| formula | symmetry | functional | remark | result |
|---|---|---|---|---|
| CsRe3Te3 | P6_3/m | r2SCAN+rVV10 | the magnetic order is undecided | largest site-resolved magnetic moment 0.53 μ_B; magnetic polarization J 0.11 T; Fermi-level spin polarization magnitude 65 %; E(lowest non-FM order) − E(FM) 0.8 meV per magnetic atom |
| Cr3Pt | Cmcm | r2SCAN | - | largest site-resolved magnetic moment 3.05 μ_B; magnetic polarization J 0.72 T; Fermi-level spin polarization magnitude 24 %; E(lowest non-FM order) − E(FM) -455 meV per magnetic atom |
| K2VCl6 | I4/mmm | r2SCAN+U+rVV10 | the magnetic order is undecided | largest site-resolved magnetic moment 0.96 μ_B; magnetic polarization J 0.05 T; E(lowest non-FM order) − E(FM) 0.0 meV per magnetic atom |
| CaNiMn2O6 | Cmmm | r2SCAN+U | the magnetic order is undecided | largest site-resolved magnetic moment 2.69 μ_B; magnetic polarization J 0.69 T; E(lowest non-FM order) − E(FM) 0.7 meV per magnetic atom |